[PBEsol] Ir6Ru2Cr [C2/m] (remark: without LO-TO splitting): highest-frequency Γ mode without LO–TO splitting = 251 cm-1
[PBEsol] ordered Mg0.25Cd0.75HfBi [Amm2]: mean density of states in a window of roughly ±0.4 eV centred on E_F = 0.442 states/eV per atom